Simulation summary

When TiIrRhGa (F-43m, cubic) is calculated with r2SCAN, the enthalpy of formation is -0.86 eV per atom. We ran GAM on LaYO2 (R-3m, rhombohedral) and found that its enthalpy of formation is -2.50 eV per atom. When YNi4Si (Cmmm) is calculated with r2SCAN, the enthalpy of formation is -0.59 eV per atom. We ran r2SCAN on Hf3InB (Pm-3m) and found that its enthalpy of formation is -0.45 eV per atom. When Re2N (P63/mmc, hexagonal) is calculated with TM, the enthalpy of formation is -0.03 eV per atom. When Re2N (phase not stated) is measured, the formation enthalpy is 4.1 kJ/mol, or 0.014 eV/atom (298 K). When Ba2H3Br (P-3m1, trigonal) is calculated with mBEEF, the enthalpy of formation is -1.17 eV per atom. We ran LDA on In2Al2PSb3 (R3m, rhombohedral) (remark: doubtful: it includes the strain energy of another functional's geometry) and found that its enthalpy of formation is -0.12 eV per atom. When Cd2AlBiO6 (R3, rhombohedral) is calculated with PBEsol, the enthalpy of formation is -1.49 eV per atom.